Computed values

Si(100)-(2×1) slab with one OH at the same end of every dimer in a row and one H at the opposite end, surface Si atom (bonded to H and 2 Si, and to C of the adsorbate; 1.4 Å below the adsorbate-free surface's top heavy atom) beside reacted C2H4 (inserted into a surface Si-Si bond), surface coverage 0.85 nm⁻² by r2SCAN+rVV10 (remark: other products may be lower) → interatomic distance between bonded Si and H atoms 1.50 Å, shortest Si–Si bond 2.35 Å, longest Si-Si bond distance 2.36 Å, Si–C bond length to the adsorbate 1.90 Å
bare RuAl(110), Si atom (in H4NSi3; bonded to H and N, and to 2 Ru and Al of the surface) of reacted trisilylamine (split into H4NSi3 (on Al and Ru) and 5 × H (on Ru)), coverage 1.00 per nm² by r2SCAN+rVV10 (remark: other products may be lower) → interatomic distance between bonded Si and H atoms 1.49 Å, interatomic distance between bonded Si and N atoms 1.77 Å, distance from Si to the nearest surface Ru atom 2.35 Å, longest Si–Ru bond length to the surface 2.43 Å, adsorbate–surface Si–Al bond length 2.68 Å, height above the topmost non-hydrogen atom of the adsorbate-free surface 1.9 Å